scheelite-type SrZnF4 | r2SCAN | G-modulus 20 GPa | E 54 GPa
nickel iridium fluoride (NiIr2F9) [P321, #150] | r2SCAN | G-modulus 29 GPa | E 70 GPa
europium(II) thiosilicate [P21/m, #11] | r2SCAN | G-modulus 18 GPa | E 48 GPa
platinum tin silicide (Pt7SnSi2) [I4/mmm, #139] | r2SCAN | G-modulus 68 GPa | E 185 GPa
La2Y2O [P4/mmm] | r2SCAN+rVV10 | G-modulus 39 GPa | E 95 GPa
tetrasodium orthosilicate [P-1, #2] | r2SCAN | G-modulus 35 GPa | E 89 GPa
cesium strontium chloride (Cs2SrCl4) [I4/mmm, #139] | r2SCAN | G-modulus 8 GPa | E 20 GPa
radium tantalum selenide (RaTaSe3) [P63/mmc, #194] | r2SCAN+rVV10 | G-modulus 20 GPa | E 53 GPa
magnesium mercury nickel sulfide (Mg4Hg11NiS16) [Fmm2, #42] | r2SCAN+rVV10 | G-modulus 15 GPa | E 42 GPa
Nb4MoSb4 [I4/m] | r2SCAN | G-modulus 58 GPa | E 145 GPa
ZrNbC2 [R-3m] | r2SCAN | G-modulus 198 GPa | E 477 GPa; vs measured: Zr0.5Nb0.5C (alloy, Fm-3m): Young's modulus = 451 GPa (before irradiation)
strontium zinc germanide (Sr4Zn3Ge) [Pmm2, #25] | r2SCAN | G-modulus 16 GPa | E 41 GPa
Nb5Al3 intermetallic [I4/mcm, #140] | r2SCAN | G-modulus 66 GPa | E 175 GPa
yttrium cobalt boride (Y2Co5B4) [Fmmm, #69] | r2SCAN | G-modulus 108 GPa | E 273 GPa
SrAuSn3 [I4mm] | r2SCAN | G-modulus 11 GPa | E 30 GPa
manganese gallium silicide (Mn3Ga9Si) [P63/mmc, #194], spin-unpolarized | r2SCAN | G-modulus 59.7 GPa | E 153 GPa